1. S8Se2Sn3Ti2 (#156), neutral tin antisite on the titanium site (Sn_Ti) (site 2 of 2), simulation box of 45 atoms: rVV10 total magnetization of the cell 0.099 μ_B, largest atomic spin magnetic moment 0.030 μ_B
2. CrRu2Zn(110) slab (#123), film 8.1 angstroms in thickness: HSE06 (remark: doubtful: it includes the strain energy of another functional's geometry) E_surf 2.77 J/m^2